Calculated properties

- bare monoclinic HfO2(-111), surface Hf atom (bonded to 6 O and H, and to C of the adsorbate; 1.5 Å below the adsorbate-free surface's top heavy atom) beside intact adsorbed Hf(NEtMe)4, coverage 0.76 per nm²: r2SCAN ΔSCF on r2SCAN+rVV10 geometries (remark: its lab check passed, but had no case like this; its calibration, in a metal, may not carry over; less sure for a transition metal in a compound) Hf 4f7/2 core-level binding energy (CLBE, from the surface's pre-adsorption vacuum level, aligned to one measured peak) 21.54 eV